First-principles data

Crystal	Symmetry	Case	Functional	Remark	Result
tetragonal HfZr2Pt4Bi4	I-42m	lattice parameters set to HfZr2Pt4Sb4 values	HSE	-	calculated bandgap 0.79 eV
FeB-type hafnium monosilicide	Pnma	-	optB88-vdW	-	DOS near EF (about ±0.4 eV) 0.266 states/eV per atom
FeAu2Ag6	C2/m	-	DFT-LDA	doubtful: it includes the strain energy of another functional's geometry	heat of formation 0.11 eV atom⁻¹
Zr3PdSi3	C2/m	-	MACE-MPA-0 (machine-learned potential)	-	atomic volume 17.3 A^3/atom
Fe3Pt2Ni5	P4/mmm	-	SevenNet-l3i5 (machine-learned potential)	-	isotropic shear modulus μ (Hill approximation) 72.09 GPa; E_VRH 192.7 GPa; C11 323.2 GPa; C12 94.70 GPa; C13 174.2 GPa; C33 236.6 GPa
calcite-type cadmium(II) carbonate	-	-	PBE0@PBE	-	calculated lowest direct band-gap energy E_dir 6.306 eV
stannite Ag2ZnSiSe4	-	ε_biax = -1.5% in the (001) plane	rev-vdW-DF2	-	calculated lowest direct band-gap energy E_dir 0.414 eV
tetragonal PbGe4SiN8	I-4	uniaxial strain ∥ [001]: +0.8%	GGA-PBEsol	-	calculated bandgap 1.06 eV
orthorhombic CaRhFeAsP	Imm2	-	MS2	doubtful: it includes the strain energy of another functional's geometry	heat of formation -0.69 eV atom⁻¹
tetragonal WAl4	I4/m	-	MACE-MPA-0 (machine-learned potential)	-	heat of formation -0.18 eV atom⁻¹
orthorhombic SrCaSiO4 (strontium calcium orthosilicate)	Cmcm	-	rigid-ion Morse (force field)	doubtful: it relaxed to a cell whose proportions differ from the given one's by over 8%	bulk modulus B0 148 GPa
orthorhombic Mg2TiO4 (dimagnesium titanate)	Imma	4 GPa	r²SCAN	-	atomic volume 10.4 A^3/atom
orthorhombic SnGe11	C222	ε_biax = -1% in the (010) plane	GGA-PBEsol	-	atomic volume 23.6 A^3/atom
orthorhombic YCrFeCoC	Pmmm	ε_biax = -1.5% in the (001) plane	GGA-PBEsol	-	cell parameter a 3.829 angstrom; cell parameter along the b axis 3.834 angstrom; c 4.002 angstrom; density 7.567 g/cm³; average distance from each atom to its closest neighbor 2.091 angstrom; shortest C–neighbor distance in the first coordination shell 1.915 angstrom
hexagonal NbVPd6	P-6m2	-	MACE-MPA-0 (machine-learned potential)	without LO-TO splitting	highest optical phonon frequency at Γ 209 cm⁻¹
calcite-type indium(III) borate	-	uniaxial strain ∥ [1-100]: +2%	r²SCAN	-	electron band mass 0.44 m_e